DFT results

Mn₂Ge in #139, iron substitutional on manganese (FeMn) (12-fold site), x_Fe = 25%; GGA-PBEsol; average DOS within approximately ±0.4 eV of the Fermi level: 0.802 states/eV per atom; spin polarisation of the electronic states near the Fermi level: 1.92 %; total spin magnetic moment of the cell: 8.839 μ_B; maximum spin magnetic moment on a single atom: 2.546 μ_B
Nb₂Pd₉Zn in #123, neutral oxygen interstitial (Oᵢ), simulation box of 24 atoms; HSE06 hybrid DFT (remark: doubtful: the average over energy may be far from the value at the Fermi level itself, and can even change the other way); average DOS within approximately ±0.4 eV of the Fermi level: 0.209 states/eV per atom
W₃Ni₂N in #213, neutral nitrogen antisite on the nickel site (NNi), simulation box of 24 atoms; GGA-PBEsol; average DOS within approximately ±0.4 eV of the Fermi level: 0.577 states/eV per atom
Hf₂Ru₆C in #225, boron substitutional on carbon (BC), site fraction 1/4; GGA-PBEsol; average DOS within approximately ±0.4 eV of the Fermi level: 1.036 states/eV per atom
Nb₁₀Ge₇ in #162, neutral vacant germanium site (VGe) (6-fold site), simulation box of 34 atoms; HSE12; average DOS within approximately ±0.4 eV of the Fermi level: 0.430 states/eV per atom
YRuIrSi₂ in #119; optB86b-vdW; average DOS within approximately ±0.4 eV of the Fermi level: 0.352 states/eV per atom
WMoGeSi₃ in #123; HSE06 hybrid DFT; average DOS within approximately ±0.4 eV of the Fermi level: 0.075 states/eV per atom
rock-salt indium phosphide, antimony substitutional on phosphorus (SbP), site fraction 1/16; MS0; average DOS within approximately ±0.4 eV of the Fermi level: 0.467 states/eV per atom
HfTi₄MoN₆ in #12, neutral oxygen interstitial (Oᵢ), simulation box of 36 atoms; HSE06 hybrid DFT; average DOS within approximately ±0.4 eV of the Fermi level: 0.265 states/eV per atom
Sc₄Ir₂PdZn in #166, gallium substitutional on zinc (GaZn), site fraction 1/4; HSE06 hybrid DFT; average DOS within approximately ±0.4 eV of the Fermi level: 0.411 states/eV per atom
Mo4ReS8Se2 in Cm; DFT-LDA; average DOS within approximately ±0.4 eV of the Fermi level: 0.467 states/eV per atom
Zn₇Al in #225; TM; average DOS within approximately ±0.4 eV of the Fermi level: 0.310 states/eV per atom
MgLa₂Sn₉ in #123, neutral vacant tin site (VSn) (site 2 of 4), simulation box of 24 atoms; r2SCAN meta-GGA; average DOS within approximately ±0.4 eV of the Fermi level: 0.506 states/eV per atom
Sc₂Rh₄Cu₂B in #139, neutral scandium antisite on the rhodium site (ScRh), simulation box of 36 atoms; r2SCAN meta-GGA; average DOS within approximately ±0.4 eV of the Fermi level: 0.264 states/eV per atom
tetragonal Ba122 in #139, calcium substitutional on barium (CaBa), site fraction 1/5; GGA-PBEsol; average DOS within approximately ±0.4 eV of the Fermi level: 0.811 states/eV per atom
Sn₅Te₆ in #12, phosphorus substitutional on tellurium (PTe) (site 1 of 3), site fraction 1/18; HISS; average DOS within approximately ±0.4 eV of the Fermi level: 0.438 states/eV per atom
Sr₅Au₂Ag in #69, indium substitutional on gold (InAu), site fraction 1/8; GGA-PBEsol; average DOS within approximately ±0.4 eV of the Fermi level: 0.721 states/eV per atom
Sr₂ScPd₇P₃ in #119; r2SCAN+SOC; average DOS within approximately ±0.4 eV of the Fermi level: 0.391 states/eV per atom
ScTiCu₄Al₂ in #123, neutral copper antisite on the aluminum site (CuAl) (8-fold site), simulation box of 32 atoms; OFR2; average DOS within approximately ±0.4 eV of the Fermi level: 0.372 states/eV per atom
Ca₄AuGa₃ in #25, indium substitutional on gold (InAu), site fraction 1/4; optB88-vdW; average DOS within approximately ±0.4 eV of the Fermi level: 0.660 states/eV per atom
Y₂Ni₃AlSi₄ in #115; N12; average DOS within approximately ±0.4 eV of the Fermi level: 0.329 states/eV per atom
Ca₂InGaN₂ in #99, yttrium substitutional on calcium (YCa) (site 1 of 2), site fraction 1/8; r2SCAN meta-GGA (remark: doubtful); average DOS within approximately ±0.4 eV of the Fermi level: 0.099 states/eV per atom
Mn₃FeB₄ in #6; LDA (VWN); average DOS within approximately ±0.4 eV of the Fermi level: 0.660 states/eV per atom; spin polarisation of the electronic states near the Fermi level: -2.41 %; maximum spin magnetic moment on a single atom: 1.717 μ_B
NbMoAs₂ in #7; HISS; average DOS within approximately ±0.4 eV of the Fermi level: 0.375 states/eV per atom
Ba₂Mg₃Si₄ in #2; HSE06 hybrid DFT; average DOS within approximately ±0.4 eV of the Fermi level: 0.210 states/eV per atom
Ca₃PtGa₃Sn₂ in #157, neutral vacant tin site (VSn), simulation box of 27 atoms; r2SCAN+SOC; average DOS within approximately ±0.4 eV of the Fermi level: 0.330 states/eV per atom
Pd₄Ag in #166; HSE03; average DOS within approximately ±0.4 eV of the Fermi level: 1.095 states/eV per atom
Ba₂MgAl₇ in #115, silver substitutional on magnesium (AgMg), site fraction 1/4; HSE06 hybrid DFT; average DOS within approximately ±0.4 eV of the Fermi level: 0.248 states/eV per atom
SrPdAgGe2 in I-4m2; HSE12s; average DOS within approximately ±0.4 eV of the Fermi level: 0.360 states/eV per atom
TaPd₂ in #69; HISS; average DOS within approximately ±0.4 eV of the Fermi level: 0.302 states/eV per atom
La2AlGe2 in P4/mbm, neutral Al-on-Ge antisite, 30-atom cell; GGA-PBEsol; average DOS within approximately ±0.4 eV of the Fermi level: 0.464 states/eV per atom
Sr₈Pt₄Cu₁₂PbAs₁₅ in #119; HSE12s; average DOS within approximately ±0.4 eV of the Fermi level: 0.313 states/eV per atom